Calculated properties

Ga<sub>2</sub>CrCl<sub>8</sub> (space group C2/m) by r2SCAN+U+rVV10 -> hole effective mass along a 5.3 mₑ, m<sub>h</sub>* along b 18 mₑ
La2N6Re2Th (space group I4/mmm) by DFT-r2SCAN -> CIELAB lightness L* 61, CIE 1976 a* coordinate 6, color parameter b* -2, CIELAB chroma C* 6
Ti<sub>3</sub>Mo<sub>2</sub>Au (space group P4/mmm) by DFT-r2SCAN -> unscreened free-carrier plasma energy ħω_p 4.50 eV, minimum principal-axis bare plasma energy ħω_p,min 3.46 eV, lowest plasmon energy 11.46 eV, percentage of solar radiation absorbed by an opaque slab 37 %, luminous transmittance T<sub>lum</sub> for a 10 nm thin film 19 %, hyperbolic bandwidth 0.00 eV
Co<sub>2</sub>Pt<sub>3</sub>Zn (space group P4/mmm) by DFT-r2SCAN -> electric field gradient V<sub>zz</sub> at Co -6.47 ×10²¹ V/m², η<sub>Q</sub>(Co) 0.00, modulus of the cobalt nuclear quadrupole coupling e²Qq/h 65.7 MHz, highest Co NQR frequency 14.1 MHz, electric field gradient V<sub>zz</sub> at Zn -2.45 ×10²¹ V/m², η<sub>Q</sub>(Zn) 0.00
CsGaZrBr<sub>6</sub> (space group P-31c) by r2SCAN+rVV10 -> valence-band separation E<sub>v1</sub> − E<sub>v2</sub> 0.00 eV
CH<sub>3</sub>O<sub>3</sub> (space group P2<sub>1</sub>/c) by r2SCAN+rVV10 -> average C Bader charge 1.76 e, average H Bader charge 0.65 e, average O Bader charge -1.24 e
K<sub>3</sub>Pu<sub>3</sub>TeS<sub>8</sub> (space group R-3m) by r2SCAN+rVV10 -> volume 28.1 Å3/atom
Mg30ZnNbO32 (space group P4/mmm) by DFT-r2SCAN -> electric field gradient V<sub>zz</sub> at Zn -4.02 ×10²¹ V/m², η<sub>Q</sub>(Zn) 0.00, modulus of the zinc nuclear quadrupole coupling e²Qq/h 11.8 MHz, highest Zn NQR frequency 3.55 MHz, electric field gradient V<sub>zz</sub> at Nb 0.63 ×10²¹ V/m², η<sub>Q</sub>(Nb) 0.00